[DFT-r2SCAN] La3Re2O9 (P-1, No. 2): theoretical smallest valence-to-conduction band separation at the same k-point = 0.52 eV
[r2SCAN+rVV10] La5PSe4 (R-3m): magnetic moment per atom = 0.00 μ_B/atom
[r2SCAN+rVV10] CsCdBi (P4/nmm, No. 129): ρ_calc = 6.63 g/cc, E_hull (compound itself excluded from the hull) = -74 meV atom⁻¹, cohesion energy = 1.99 eV/atom, total density of states (TDOS) at EF = 0.12 per eV per atom
[DFT-r2SCAN] GdYCu4 (Imm2, No. 44): magnetic moment per atom = 0.00 μ_B/atom
[DFT-r2SCAN] CaPd3As2 (C2/m), (11-3) surface: electron work function = 4.38 eV
[DFT-r2SCAN] MoPt (Pmma, No. 51): ρ_calc = 15.98 g/cc, E_hull (compound itself excluded from the hull) = -58 meV atom⁻¹, cohesion energy = 6.00 eV/atom, total density of states (TDOS) at EF = 0.69 per eV per atom; vs lab value: MoPt (phase not stated): density = 15.7 g/cm³ (approximate)
[DFT-r2SCAN] TmPaO4 (P4/mmm, No. 123): formation enthalpy = -4.06 eV/atom
[DFT-r2SCAN] ordered SrSe0.5S0.5 (R-3m, No. 166): clamped-ion permittivity ε∞ computed with the r2SCAN functional = 4.49
[r2SCAN+rVV10] CaHgO2(01-12) surface (R-3m, No. 166) (remark: may be polar): surface energy γ = 2.06 J m-2
[DFT-HSE06] β-silver carbonate: formation enthalpy = -0.78 eV/atom; vs lab value: Ag2CO3 (P21/m): formation enthalpy = -505.9 kJ/mol (298 K)
[DFT-r2SCAN] Ni2Pt3(013) surface (P-1, No. 2): electron work function = 5.24 eV
[r2SCAN+rVV10] La2Al2Ge (Cmcm): theoretical VBM–CBM gap = 0.00 eV
[DFT-r2SCAN] CaMoO3 (Pnma, No. 62): maximum local moment m_max = 0.86 μB, μ0M = 0.00 T, abs(P(EF)) = 0.00 %, magnetic energy difference ΔE = E_other − EFM (lowest-energy other order) = -90 meV per magnetic atom
[DFT-r2SCAN] Mg2AuAlS4 (I-42m, No. 121): hole polaron level depth (ε_pol − E_VBM) = 0.63 eV, EST(h⁺) = 0.22 eV
[r2SCAN+rVV10] Cu2CdSiTe2S2 (Fmm2), (001) surface (remark: may be polar): surface energy γ = 0.84 J m-2
[DFT-r2SCAN] Ta2NbPd3(102) surface (Pmma, No. 51): surface energy γ = 2.31 J m-2